First-principles data

Formula; Symmetry; Theory; Remark; Enthalpy of mixing ΔH_mix from the P2/m end members OsTeSe and RuTeSe [meV/atom]
RuOsTe2Se2; C2; AM05; doubtful: it includes the strain energy of another functional's geometry; -0.837